At the r2SCAN on HSE06 geometries level, the Ca–H complex (Ca_{Ga}–Hᵢ) in wurtzite gallium mononitride (charge +1, spin 1/2, about C1 symmetry, nucleus: Ga with 4 N at 1.93 to 1.96 Å, 1.96 Å from the atom with the most spin) shows a ⁶⁹Ga quadrupolar coupling constant CQ of 16.6 MHz and a local spin population from Voronoi analysis of -0.007 electrons. According to BEEF-vdW on rev-vdW-DF2 geometries, an ordered monolayer of the carboxylic acid C13H26O2 (R-COOH → RCOO* + ½ H2, R = dodecyl) on unmodified RuAl (110) surface (coverage 5.32 molecules nm⁻², 2 per surface cell) (remark: this kind of calculation missed its lab check; r2SCAN+rVV10's magnetism here may be an artefact; such changes were mostly too negative) has a work function change upon coating of -1.29 eV. At the rev-vdW-DF2//r2SCAN+rVV10 level, the reaction Br* + H* → HBr(g) (recombinative desorption) at the two atoms of the upper terrace's last dimer (Si-Br and Ge-H) on stepped Si(001)-(2×1) with rebonded SB steps, H-terminated except at the reaction site (surface supercell of 4.73 nm²) (remark: not checked against measurements) shows an energy change of reaction, final state = separated products of 2.40 eV. According to HISS, a Ga dangling bond (backed by two As and one O) near the interface of Al2O3 on cation-terminated In0.5Ga0.5As(001) (0.5 Å into the In0.5Ga0.5As from interface 1, the upper cation-terminated (001) face of In0.5Ga0.5As against Al2O3, total charge 0, reaction: Ga-H + HF → Ga-F + H2) (remark: one path at one site in one model; not checked against measurements) has a forward activation energy of 0.47 eV, an ETS − EFS of 0.99 eV and an energy of the final state relative to the initial state of -0.52 eV. According to DFT-r2SCAN, an O atom (bonded to 3 Ga at 1.85 to 2.02 Å) in amorphous oxide of In and Ga in the atomic ratio 1:5 (quenched, defect-free, sample ID 8) (remark: such values missed their lab check; a learned potential made the glass) has a ¹⁷O C_Q of 6.90 MHz and a quadrupolar asymmetry parameter ηQ of 0.30. According to DFT-PBEsol, NaCl-type MgO supercell (16 f.u.) with 2 Sc and 2 Li substituting for Mg (lowest-energy ordering found, zero-stress cell, space group C2/m, pseudocubic lattice parameters a ≤ b ≤ c, single domain at 0 K under fixed strain) (remark: not checked against measurements; r2SCAN+rVV10 misses the rise in permittivity seen in real (Be,Mg)O films) has a c-axis relative permittivity between −1 and +1 MV/cm of 12.9, an induced polarization along c at 1 MV/cm of 1.06 μC cm⁻² and a Wst (1 MV/cm, E ∥ c) of 0.53 J/cm³. According to TASK, interstitial hydrogen near the interface between amorphous La₂O₃ and the underlying amorphous SiO₂ (2.8 Å from interface 1 in a-La₂O₃, coordinated by 1 La and 1 O in the +1 charge state and by 4 La in the -1 charge state) (remark: one site in one model; a metastable level in HSE06; the H stays a proton, with its electrons on the stack's own atoms; not converged with the cell's size; its depth differs with its charge; the same calculation in HSE06 missed its lab check) has an ε(0/-1) − E_VBM, a-La₂O₃ of 1.25 eV. At the LAK with a full core hole on r2SCAN geometries level, an O atom (neighbours Ga at 1.85 Å (which has 4 O), In at 2.10 Å (6 O), In at 2.24 Å (6 O)) in amorphous In-Ga oxide (In:Ga = 3:1) (defect-free, quenched sample 5, 1 eV broadening, energy scale calibrated to ZnO's measured peak) (remark: such values missed their lab check; a learned potential made the glass) shows a photon energy at which the O K-edge absorption cross section first reaches 0.25 Mb of 531.80 eV, an absorption-weighted mean photon energy ⟨E⟩ at the O K edge from 528 to 548 eV of 538.01 eV, an energy position of peak 1 of 3 in the O K-edge X-ray absorption near-edge structure of 533.7 eV, an E_peak (O K-edge XAS, 2nd of 3 peaks) of 540.6 eV and an energy of the 3rd of 3 absorption maxima at the oxygen K edge of 545.0 eV. According to r2SCAN+rVV10, the band of the Si-H stretch of SiH bonded to Ge and two Si (one mode per cell) at the reacting site after the step B2H6(g) → BH3* + BH3(g) (at two bonded surface atoms (bare Ge and bare Ge)) on otherwise H-saturated Si(110) surface (simulation cell of 1.3 nm²) (remark: the product may have lower forms) has a harmonic normal-mode frequency of 2152 1/cm, an anharmonic frequency (Morse estimate) of 2073 1/cm and a harmonic frequency with H replaced by D of 1547 1/cm. According to r2SCAN+rVV10 on rev-vdW-DF2 geometries, an ordered monolayer of the alkene C6H12 (C-H* + R-CH=CH2 → C-CH2CH2R*, R = butyl) on H-saturated diamond(111) with a single H bonded to each surface C atom (coverage 4.56 molecules nm⁻², 1 per surface cell) (remark: not checked against measurements) has a ΔE_rxn per molecule (vs uncoated surface + gas, negative if favourable) of -0.71 eV. At the DFT-r2SCAN level, an O atom (bonded to 2 Ga and 1 Zn; 3.34 Å from the defect) at interstitial H (charge -1; as a hydroxyl; nearest metals In at 2.4 Å, Zn at 2.4 Å, In at 2.5 Å, Ga at 2.6 Å and In at 3.1 Å) in amorphous In-Ga-Zn-O (In:Ga:Zn = 3:2:1) (remark: such values missed their lab check; a learned potential made the glass; metals trap two of the electrons, and in HSE06 such forms are almost never as stable as charge +1) shows a ¹⁷O C_Q of 4.97 MHz and a quadrupolar asymmetry parameter ηQ of 0.86. At the optB88-vdW//rev-vdW-DF2 level, the reaction Cu(hfac)2(g) → Cu(s) + 11/2 C(s) + 5/2 CF4(g) + 2 CO2(g) + 2 HF(g) (hfac: hexafluoroacetylacetonate) (remark: this method missed its lab check, putting depositions too far uphill) shows a ΔE_elec of reaction of -4.75 eV, a ΔG at 200 °C with each gas at 1 bar of -8.67 eV, a ΔG at 300 °C with each gas at 1 bar of -9.42 eV and a ΔG at 400 °C with each gas at 1 bar of -10.16 eV. At the r2SCAN-D4/SMD//B3LYP-D4 level, the aqueous cleavage of the Si-Si bond of SiF3-SiH(SiH3)2 (a cluster model of silicon) by OH⁻ (3 further explicit waters, etchant at 1 mol/L, associative path) (remark: this method missed its lab check; in ωB97M-V/SMD it lies below a neighboring minimum, so is no barrier from that side) shows a TS3 free energy referenced to the free reactants (H transfer, 25 °C) of -43.5 kJ mol⁻¹ and a relative Gibbs energy of TS4 (hydrogen transfer, 25 °C, separated reactants taken as zero) of -38.6 kJ mol⁻¹. According to PBEsol ΔSCF on r2SCAN+rVV10 geometries, a surface O atom (bonded to 3 In, and to Hf of the adsorbate; 0.2 Å below the adsorbate-free surface's top heavy atom) beside intact adsorbed HfCp(NMe2)3 on clean (111) facet of bixbyite-structured In₂O₃ (areal coverage of 0.56 per square nanometer) (remark: its lab check passed, but had no case like this; at best metastable, as a reacted form is lower) has an EB(O 1s) (adsorbate-free surface E_vac = 0, calibrated to one experimental line) of 535.31 eV and an O 1s CLS relative to the substrate component of 0.20 eV. At the binary-encounter-Bethe (BEB) theory on G0W0 levels//ωB97X-D3(BJ) level, gaseous Zr(GeH3)(NMe2)3 (name: tris(dimethylamido)(germyl)zirconium) (remark: not checked against measurements) shows a total ionization cross section at an incident electron energy of 10 eV of 1.27 Å², a total ionization cross section at an incident electron energy of 12 eV of 3.44 Å², a total ionization cross section at an incident electron energy of 15 eV of 7.59 Å², a total ionization cross section at an incident electron energy of 20 eV of 15.8 Å², a total ionization cross section at an incident electron energy of 30 eV of 27.0 Å² and a total ionization cross section at an incident electron energy of 50 eV of 35.4 Å². At the r2SCAN+rVV10 level, the reaction H2Se(g) → SeH* + H* (dissociative adsorption; SeH goes to the Ga atom and H to the As atom) at two bonded surface atoms (bare Ga and bare As) on GaAs(110) surface without adsorbates (surface supercell of 1.35 nm²) (remark: not checked against measurements) shows an adsorption energy before reaction (negative if bound) of -0.89 eV and a reaction energy relative to the separated reactants of -1.13 eV. According to HISS, an As dopant on an Al site in α-aluminum(III) oxide (space group R3̄c, #167) (total magnetization (μB): 1 for q = -1, 0 for q = -2) (remark: such barriers missed their lab check, and real ones can be far lower) has a classical electron capture barrier at charge -1 from the configuration coordinate diagram of 0.17 eV and an Eb (Marcus), electron capture, q = -1 of 0.08 eV. According to r2SCAN on HSE06 geometries, the Al–Sc complex (Al_{Mg}–Sc_{Mg}) in rock-salt magnesium monoxide (charge +1, spin 1/2, about C2v symmetry, nucleus: O with 1 Al at 1.96 Å and 5 Mg at 2.10 to 2.23 Å, 4.62 Å from the atom with the most spin, mean of 2 alike) (remark: in a test radical the isotropic part was over 25% off the all-electron value) has a ¹⁷O isotropic hyperfine coupling constant of -12.7 MHz and an anisotropic ¹⁷O hyperfine coupling constant b (A∥ = a + 2b) of -0.20 MHz. According to transition-state theory on r2SCAN+rVV10 with PBEsol's prefactor, a single Ti adatom at a close-packed step of Ta(110) (remark: this method missed its lab check on barriers; functionals disagree on its spin; the slab's magnetism may be an artefact) has a single-path hop rate of a step-attached adatom along the step foot at 25 °C of 2.3e+07 s⁻¹, a single-path hop rate of a step-attached adatom along the step foot at 100 °C of 2.5e+08 s⁻¹, a single-path hop rate of a step-attached adatom along the step foot at 250 °C of 3.7e+09 s⁻¹ and a single-path hop rate of a step-attached adatom along the step foot at 400 °C of 1.7e+10 s⁻¹. At the B2GP-PLYP-D3(BJ)//ωB97X-D3(BJ) level, the gas-phase dissociative electron attachment e⁻ + PtCl2(tmeda) → PtCl(tmeda) + Cl⁻ (tmeda: tetramethylethylenediamine) (remark: not checked against measurements) shows a 0 K thermochemical threshold energy of 0.55 eV. According to r2SCAN-D4/SMD//B3LYP-D4, aqueous Ga-As scission with HF as the etching species (Ga(OH)₂(H₂O)-AsH₂ cluster for GaAs) (plus 2 explicit H2O, etchant conc. 1 M, route beginning with attachment of the incoming group to the metal) (remark: this method missed its lab check; includes the metal's uptake of water; the metal may hold too few waters) has a Gibbs free energy of the reactant complex relative to the separated reactants at 25 °C of -18.1 kJ mol⁻¹, a Gibbs energy of the first transition state relative to the separated reactants (Ga-F forms, Ga-O breaks and 2 H transfers, 25 °C) of 17.2 kJ/mol, a Gibbs free energy of the first intermediate (bond intact, new non-water ligand on the metal) relative to the separated reactants at 25 °C of -32.7 kJ mol⁻¹, a Gibbs free energy of TS2 (3 H transfers) relative to the separated reactants at 25 °C of 32.8 kJ mol⁻¹, a free energy of intermediate 2, with the bond unbroken and a new non-aqua ligand on the metal centre, relative to the isolated reactants at 25 °C of -4.6 kJ mol⁻¹ and a Gibbs free energy change from the separated reactants to the product complex at 25 °C of -13.5 kJ mol⁻¹. According to DFT-r2SCAN, an O atom (bonded to 2 Ga and 1 Zn; 3.17 Å from the defect) at an O vacancy with one H 4.2 Å away (charge -1; as H on metal; the missing O was bonded to 2 In and 2 Ga; the metals nearest to the vacant site are In at 1.6 Å, Zn at 1.8 Å, Ga at 1.9 Å, Ga at 3.1 Å and Ga at 3.6 Å) in amorphous In-Ga-Zn-O (In:Ga:Zn = 2:3:1) (remark: such values missed their lab check; a learned potential made the glass; it may ionize in a larger cell; metals trap two of the electrons, and in HSE06 such forms are almost never as stable as charge +1) has a ¹⁷O C_Q of 5.70 MHz and a quadrupolar asymmetry parameter ηQ of 0.34. According to TASK, Al_Ga-F complex near the a-HfO₂/a-InGaZnO₄ interface (z = 1.0 Å into amorphous InGaZnO₄, with z = 0 at interface 1) (remark: one site in one model; the passivant doesn't stay bonded at the defect; includes a wider rearrangement of the stack; involves a charge at which the stack's own anions bond to each other; the same calculation in HSE06 missed its lab check) has an ε(+1/-1) − E_VBM, a-InGaZnO₄ of 1.01 eV. At the r2SCAN+rVV10 level, antipolar Pbca HfO₂ co-doped with 6.25% La on the cation sublattice and 3.12% H on the anion sublattice (0 GPa, Hf₃₀La₂O₆₂H₂ quasirandom supercell, single configuration) (remark: not checked against measurements) shows a relative energy with respect to the ferroelectric Pca2_1 phase of -12.4 meV per formula unit. At the DFT-r2SCAN level, an O atom (bonded to 3 In and 1 Ga; 3.20 Å from the defect) at interstitial H (charge +1; as a hydroxyl; nearest metals Ga at 2.4 Å, Ga at 2.5 Å, In at 2.6 Å, In at 2.6 Å and In at 2.7 Å) in amorphous oxide of In and Ga in the atomic ratio 1:1 (remark: such values missed their lab check; a learned potential made the glass) shows a ¹⁷O C_Q of -3.28 MHz and a quadrupolar asymmetry parameter ηQ of 0.28. At the PBEsol ΔSCF on r2SCAN+rVV10 geometries level, an N atom (bonded to C and W, and to Cu of the surface) of intact adsorbed W(NtBu)2(NMe2)2 on clean Cu(111) (areal coverage of 0.67 per square nanometer) (remark: its lab check passed, but had no case like this) shows a N 1s binding energy (referenced to the Fermi level, calibrated to one measured line) of 397.76 eV. At the DFT-r2SCAN level, Ge on La's site next to a vacancy of O in hexagonal La2O3 (space group P-3m1) (charge -1, on the O site with 4 La at 2.37 to 2.45 Å, atom: O with 1 Ge at 2.08 Å and 5 La at 2.60 to 2.92 Å, 2.1 Å from the defect) shows a ground-state Bader charge of O of -1.39 e and a shift in the QTAIM atomic charge of O from its value in the defect-free crystal of 0.05 e. At the PBE0-D3(BJ) on r2SCAN+rVV10 geometries level, the reaction Si-H + HBr → Si-Br + H2 of one molecule with one Si-H bond in hydrogenated amorphous silicon (a-Si:H) containing 10% hydrogen (H₁₂Si₁₀₈ supercell) (one 1.49 Å Si–H bond picked for a low transition state, attacked Si bonded to H at 1.49 Å and Si at 2.37, 2.42 and 2.48 Å, leaving H bonded to 1 Si) (remark: barely checked against measurements; a learned potential made the glass; other bonds change too; probably about 0.2 eV too low, to judge by coupled cluster on molecules; the highest of 3 saddles; a higher saddle may lie on the way; the gap nearly closes, so one determinant may be unreliable) shows an activation energy Ea from the lowest-energy pre-reaction state at the bond of 0.42 eV. According to BEEF-vdW on rescaled rev-vdW-DF2 geometries, subsurface oxygen occupying an interstitial position in Si-terminated PtSi(011) (b < a < c setting, O coverage 1.3 nm⁻², lowest-energy site 2.37–4.73 Å deep) (remark: the same calculation in rev-vdW-DF2 missed its lab check on pure metals; reference state: metastable, as a structure with a displaced host atom lies lower) has a relative energy vs. surface O of 2.18 eV. At the r2SCAN with a full core hole level, an O atom (neighbours Zn at 1.99 Å (which has 3 O), Ga at 1.99 Å (5 O), Ga at 2.05 Å (5 O), In at 2.20 Å (6 O); 2.74 Å from the defect) at an O vacancy (charge 0; the missing O was bonded to 1 Ga and 2 Zn; nearest metals Ga at 1.5 Å, Zn at 1.7 Å, Zn at 1.9 Å, Ga at 2.7 Å and Ga at 2.7 Å) in amorphous InGaZnO4 (cooled at 270 K/ps) (1 eV broadening, energy scale calibrated to ZnO's measured peak) (remark: such values missed their lab check; a learned potential made the glass; includes a lasting rearrangement of the glass) shows a photon energy at which the O K-edge absorption cross section first reaches 0.25 Mb of 532.70 eV, an absorption-weighted mean photon energy ⟨E⟩ at the O K edge from 528 to 548 eV of 538.27 eV, an energy position of peak 1 of 4 in the O K-edge X-ray absorption near-edge structure of 535.1 eV, an E_peak (O K-edge XAS, 2nd of 4 peaks) of 538.9 eV, an energy of the 3rd of 4 absorption maxima at the oxygen K edge of 542.0 eV and an energy of the 4th of 4 peaks in the oxygen K-edge X-ray absorption spectrum of 545.2 eV. At the DFT-r2SCAN level, one Ge atom inserted into a silicon-rich a-SiN:H network containing 13% hydrogen (q = 0, average of the lowest-energy sites of the cells) (remark: the glass is a bond-switching model) shows a total magnetic moment of 0.0 μB. At the ωB97M-V/SMD//B3LYP-D4 level, the second transition state in the aqueous oxidation of the Ga-As bond of GaCl₂(H₂O)-AsH₂ (a cluster model of GaAs) by H₂O₂ (3 further explicit waters, etchant at 1 mol/L, multistep oxidation; at this point: Ga-As breaks) shows a WBI(Ga–As_leaving) of 0.28.